r²SCAN on HSE06 geometries predicts that the complex formed by a N substitutional on O and a Hf substitutional on Zr in baddeleyite (zirconia) (charge +2, spin 1/2, on the O site with 3 Zr at a mean 2.09 Å, about C1 symmetry, nucleus: Zr with 7 O at 2.07 to 2.31 Å, 3.15 Å from the atom with the most spin) (remark: the isotropic part lacks core polarization; in a test radical the isotropic part was over 25% off the all-electron value) has a ⁹¹Zr anisotropic hyperfine coupling constant b (A∥ = a + 2b) of -1.84 MHz.

PBEsol on HSE06 geometries predicts that the complex formed by a Ta substitutional on Hf and a La substitutional on Hf in HZO (space group Pc, no. 7) (polar orthorhombic phase, Hf and Zr in alternate (001) planes, charge +1, spin 1/2, about C1 symmetry, nucleus: Zr with 7 O at 2.03 to 2.29 Å, 4.03 Å from the atom with the most spin) (remark: a lower, rearranged state exists; the isotropic part lacks core polarization) has a ⁹¹Zr anisotropic hyperfine coupling constant b (A∥ = a + 2b) of -5.70 MHz.